Computed values

hydroxylated w-ZnO(0001) with a bridging OH coverage of 5.6 nm⁻², intact adsorbed HCOOH, areal coverage of 0.92 per square nanometer
functional: r²SCAN on r²SCAN+rVV10 geometries
remark: the slab has an unscreened polarization field; at best metastable, as a reacted form is lower; a bond of the surface opens
shift of the vacuum level by the adsorbate (relative to the adsorbate-free surface): 1.00 eV

BP:S (F-43m, [S] = 1.3×10²¹ cm⁻³, 3.12% of the P sublattice), periodically doped with neutral impurities, r2SCAN cell parameters from before doping, excluding SOC
functional: LAK on r²SCAN geometries
remark: not checked against measurements
Fermi level above the conduction band edge: 0.280 eV

reaction Rh(MeCp)(chd)(g) + 11/2 O3(g) → Rh(s) + C6H6(g) + 6 CO2(g) + 9/2 H2O(g), chd: 1,3-cyclohexadiene
functional: optB88-vdW//rev-vdW-DF2
remark: this method missed its lab check, putting depositions too far uphill
electronic reaction energy: -42.44 eV
reaction free energy with each gas at 1 bar (200 °C): -45.59 eV
reaction free energy with each gas at 1 bar (300 °C): -46.29 eV
reaction free energy with each gas at 1 bar (400 °C): -46.98 eV

hydroxylated α-cristobalite SiO₂(101) (single silanols, 4.9 OH/nm²), reaction O-Al(OH)(OiPr)* + H2O → O-Al(OH)2* + iPrOH (co-reactant's ligand exchange; following O-H* + AlMe2(OiPr) → O-AlMe(OiPr)* + CH4 and then O-AlMe(OiPr)* + H2O → O-Al(OH)(OiPr)* + CH4; the grafted Al is bonded to one O and one OH of the surface), computational cell spanning 1.63 nm^2
functional: r²SCAN+rVV10
Al-O distance at the transition state (a bond that the reaction forms): 1.81 Å
H-O distance at the transition state (a bond that the reaction forms, shorter of two): 1.14 Å
H-O distance at the transition state (a bond that the reaction forms, longer of two): 1.28 Å
O-H distance at the transition state (a bond that the reaction breaks, shorter of two): 1.14 Å
O-H distance at the transition state (a bond that the reaction breaks, longer of two): 1.30 Å
Al-O distance at the transition state (a bond that the reaction breaks): 1.84 Å

amorphous-phase Al₃O₃N, reaction Al-O + H2 → Al-H + H-O of one molecule with one Al-O bond, attack at Al bearing 2 O and 2 N, one 1.79 Å bond chosen as representative, leaving O attached to 3 Al with its other bonds 119° and 139° from it
functional: PBE0-D3(BJ) on r²SCAN+rVV10 geometries
remark: not checked against measurements; a learned potential made the glass; the search is unsure in glasses with a metal
energy of the molecule beside the bond before it reacts (relative to the free gas and the empty glass): 0.95 eV

single silver adatom at an A-type step, with its square microfacet, on Al(111)
functional: transition-state theory on RPBE with r²SCAN+rVV10's prefactor
remark: the same calculation in r2SCAN+rVV10 missed its lab check on barriers
rate per path of hopping on the terrace (25 °C): 4.2e+10 s⁻¹

cubic GaAs, As monovacancy paired with S incorporated on the As sublattice, N↑ − N↓ equivalent to 1 μB at q = +1 and 0 μB at q = 0
functional: HISS
remark: one charge is never the lowest (negative U); one vibration describes it poorly; such values missed their lab check
effective phonon energy (charge +1, along the +1/0 configuration coordinate): 9 meV
Huang Rhys factor (charge 0, from the geometry of charge +1): 39
effective phonon energy (charge 0, along the +1/0 configuration coordinate): 11 meV
emission width at 0 K (electron capture at charge +1): 0.08 eV

reaction Ir(MeCp)(cod)* → Ir(cod)* + (MeCp)* on Ir(111) precovered with 5.0 O per nm², 1.61 nm² cell, cod: 1,5-cyclooctadiene
functional: harmonic transition-state theory on RPBE//rev-vdW-DF2
remark: the barrier may be too high, as the path starts above the reactants' lowest state; any barrier to entering the layer is left out; the saddle is mainly another motion than the bond's breaking; may be too fast, as any rise to the separated fragments isn't counted
log10 of the reaction probability per collision from the gas (300 °C, if the layer doesn't block it): -23.0

hydroxylated anatase TiO2(001), with 4.7 terminal OH per nm², surface O atom (bonded to Ti, and to Ti of the adsorbate; 0.5 Å below the adsorbate-free surface's top heavy atom) beside the adsorbed product of the step O-H* + TiBr4 → O-TiBr3* + HBr, coverage 0.78 per nm²
functional: r²SCAN ΔSCF on r²SCAN+rVV10 geometries
remark: its lab check passed, but had no case like this; the real surface's full reconstruction is left out; the product may have lower forms
core-level O 1s binding energy (from the vacuum level of the adsorbate-free surface, calibrated to one measured line): 535.77 eV
core-level O 1s binding-energy shift (relative to the substrate's own line): 0.12 eV
initial-state part of the O 1s shift (relative to the substrate's own line): -0.02 eV
final-state (screening) part of the O 1s shift (relative to the substrate's own line): 0.14 eV

polar orthorhombic (Pca21) ZrO2 with Si on 3.12% of the cation sites and Ce on 3.12% of the cation sites, stress-free, one quasi-random Zr30SiCeO64 cell
functional: r²SCAN+rVV10
mean Born effective charge of Si: 4.43 e
mean Born effective charge of Zr: 5.38 e
mean Born effective charge of Ce: 5.52 e
mean Born effective charge of O: -2.68 e

clean amorphous InGaZnO₄ surface, one impact of a neutral 25 eV Ar atom, perpendicular incidence, impact site 0.1 Å from the centre of the largest hollow among the top atoms, path missing O (1.8 Å below the top) by 1.13 Å and Zn (2.4 Å below the top) by 1.83 Å, slab temperature 0 K
functional: r²SCAN molecular dynamics
remark: not checked against measurements; one trajectory, not a mean; a learned potential made the glass
exit angle of the reflected Ar (from the normal): 45 degrees
scattering angle of the reflected Ar (from its incident direction): 135 degrees

adsorbate-free Cu(100) surface, ordered monolayer of the amine C6H7N (R-NH2 → RNH2*, R = phenyl), molecules packed at 4.51 per nm², 2 to a cell
functional: rev-vdW-DF2
remark: this kind of calculation missed its lab check; such tilts were far too large; not every molecule is bonded to the surface
mean tilt of the tails from the surface normal: 48.5 degrees